Computed values

1T-HfS2, under uniaxial strain of +2% in the [11-20] direction
functional: HSE06@PBE
calculated smallest direct gap: 2.763 eV